DFT results

optB88-vdW predicts that monoclinic In2Ti2O7 (C2/m, No. 12) (-3% biaxial strain in the (001) plane, other dimensions held) has a total energy per atom referenced to zero strain of 24.40 meV per atom and an average in-plane stress (tensile positive) of -9.775 GPa. GFN1-xTB (tight binding) predicts that rhombohedral In2Ga3As4Sb (R3m, No. 160) (+2% biaxial strain in the (0001) plane) has a total energy per atom referenced to zero strain of 5.803 meV per atom and an average in-plane stress (tensile positive) of 1.728 GPa. PET-OMAD-S (machine-learned potential) predicts that Al6P2AsSb3 (P3m1) (+3% biaxial strain in the (11-20) plane) has a total energy per atom referenced to zero strain of 16.14 meV per atom and an average in-plane stress (tensile positive) of 3.346 GPa. r2SCAN gives tetragonal YSc2InN4 (I4/mmm, No. 139) (+2% uniaxial strain along [110], other dimensions held) a total energy per atom referenced to zero strain of 5.181 meV per atom and a uniaxial tensile stress (negative in compression) of 6.804 GPa.